With DFT-PBE, we obtain for ordered Ge0.5Sn0.5N in R-3m, rhombohedral a K_0 of 140 GPa.
With DFT-PBEsol, we obtain for CsCl-type HfCo (remark: not the ground state; without LO-TO splitting) a top zone-centre optical mode of 172 cm⁻¹.
Calculations on HfMoN2 in P-6m2, hexagonal (+1.5% biaxial strain in the (11-20) plane, other dimensions held) with r²SCAN+rVV10 yield an electronic DOS in a window of about ±0.2 eV centered on the Fermi energy of 0.568 states/eV per atom.
Calculations on WO2Cl in P4/mmm, tetragonal (+0.8% biaxial strain in the (001) plane) with DFT-r2SCAN (remark: doubtful) yield an electronic DOS in a window of about ±0.2 eV centered on the Fermi energy of 0.317 states/eV per atom.
With DFT-PBE, we obtain for ordered ZnSe0.5Te0.5 in P3m1, trigonal (+3% uniaxial strain along [0001]) a volume of 27 Å3/atom.
With DFT-r2SCAN, we obtain for MoNb2N3 in P-3m1 a D_calc of 8.499 g cm⁻³, an average nearest-neighbour interatomic distance of 2.182 Å, a cell parameter a of 3.108 Å, a c of 7.564 Å and a mean distance between the molybdenum site and the 6 closest atoms of 2.200 Å.
With PBE+D3(BJ), we obtain for HfMoS4 in C2/m a D_calc of 5.926 g cm⁻³, an average nearest-neighbour interatomic distance of 2.452 Å, a cell parameter a of 12.79 Å, a unit-cell parameter b of 3.365 Å, a c of 5.862 Å and a lattice parameter β (conventional cell) of 116.6 degrees.
Calculations on SbGa3Al2N6 in P3m1, trigonal with DFT-r2SCAN yield an electronic DOS in a window of about ±0.4 eV centered on the Fermi energy of 0.191 states/eV per atom.
Calculations on Sn2Pt2S7Se in Cm (-3% uniaxial strain along [010]) with DFT-PBE yield a computed band-gap energy of 0.6 eV.
With DFT-PBE, we obtain for Sc4Mn3Ga16 in P4/mmm a largest local spin magnetic moment μ_spin of 2.240 μ_B.
Calculations on gamma-HAlO2 in Cmc21, orthorhombic (+0.8% biaxial strain in the (010) plane) with HSE06@PBE yield a computed band-gap energy of 7.2 eV.
With SevenNet-0 (machine-learned potential), we obtain for BaCa2PbO in P4/mmm, tetragonal (+1% biaxial strain in the (100) plane) a strain energy per atom of 0.967 meV/atom and an average in-plane stress (tensile positive) of 0.550 GPa.